{"compound": "two-step thermal ALD of TiSi2 (TiCl4 → Si3H8) on the Si-terminated (021) face of C49-TiSi2 (axis convention a < c < b)", "system": "doses: 10 Pa for 2 s then 100 Pa for 10 s, with 5 s purges", "method": "a mean-field microkinetic model on optB88-vdW//rev-vdW-DF2 (worse than guessing on published processes)", "remark": "this model missed its lab check; some by-products' volatility is assumed; no growth of TiSi2; that may be false, as this functional puts deposition too far uphill", "net Si growth per cycle (100 °C) [atoms/nm²]": 0.00, "net Ti growth per cycle (100 °C) [atoms/nm²]": 0.00, "net Si growth per cycle (200 °C) [atoms/nm²]": 0.021, "net Ti growth per cycle (200 °C) [atoms/nm²]": 0.010}
{"compound": "three-step thermal TaSi2 ALD on Si-terminated TaSi2(10-12) (pulse sequence Ta(N(CH3)2)5 → SiCl4 → H2)", "system": "doses: 10 Pa for 2 s then 100 Pa for 10 s then 100 Pa for 10 s, with 5 s purges", "method": "a mean-field microkinetic model on optB88-vdW//rev-vdW-DF2 (worse than guessing on published processes)", "remark": "this model missed its lab check; the model has no sink for the precursor's carbon, so any that stays limits growth; saturation is unsure, as dense layers rebuild the surface; no growth of TaSi2, with solid TaC favoured; that may be false, as this functional puts deposition too far uphill", "net Si growth per cycle (200 °C) [atoms/nm²]": 0.00, "net Ta growth per cycle (200 °C) [atoms/nm²]": 0.00}
{"compound": "thermal atomic layer deposition of WSi2 from W(C6H6)2 followed by SiH3Cl on the Si-terminated (112) surface of tetragonal WSi2", "system": "doses: 10 Pa for 2 s then 100 Pa for 10 s, with 5 s purges", "method": "a mean-field microkinetic model on r2SCAN+rVV10//rev-vdW-DF2 (worse than guessing on published processes)", "remark": "this model missed its lab check; the model has no sink for the precursor's carbon, so any that stays limits growth; some by-products' volatility is assumed; saturation is unsure, as dense layers rebuild the surface; no growth of WSi2, with solid SiC favoured; that may be false, as this functional puts deposition too far uphill; the lack of growth may be false, as a ligand can't leave in the model", "net Si growth per cycle (100 °C) [atoms/nm²]": 0.00, "net W growth per cycle (100 °C) [atoms/nm²]": 0.00, "net Si growth per cycle (200 °C) [atoms/nm²]": 0.00, "net W growth per cycle (200 °C) [atoms/nm²]": 0.00}